Simulation summary

According to r²SCAN+U, LiNiPt2O6 [C2/m] has an electron effective mass m_e* along the b direction of 1.9 mₑ and an electron effective mass along a of 2.1 mₑ.